Simulation summary

formula	symmetry	theory	lattice constant a [Å]	lattice constant b [Å]	lattice constant c [Å]	density [g/cm³]	mean distance to the nearest neighbour [Å]	mean distance from Sr to its 13 nearest neighbours [Å]
SrPtIn2	#11	GGA-PBEsol	4.456	7.887	5.872	8.916	2.850	3.417